amorphous HfO2 on an amorphous SiO2 substrate, added F atom (bonded to 2 Hf at 2.12 to 2.18 Å with an angle of 109°; 1.0 Å into the amorphous HfO2 from the interface) at an O vacancy with added 2 F (charge 0; 0.5 Å into the amorphous HfO2 from the interface) in a stack | hybrid DFT (HSE06) (remark: one small model of the interface; includes a wider rearrangement of the stack) | IAO partial charge on F in the ground state -0.51 e